{"formula": "β-Si3N4(0001) (6.0 NH2/nm², 6.0 NH/nm²)", "case": "surface N atom (bonded to 2 H and Si, and to Al of the adsorbate; donating an H bond to N; level with the adsorbate-free surface's top heavy atom; one of 2 alike) beside the adsorbed product of the step N-H* + AlEt3 → N-AlEt2* + C2H6, coverage 0.67 per nm²", "xc": "r²SCAN+rVV10", "remark": "the product may have lower forms", "N–H bond length [Å]": 1.02, "N–Si bond length [Å]": 1.77, "surface–adsorbate N–Al bond length [Å]": 2.31, "r(H···N) as hydrogen-bond donor [Å]": 2.22}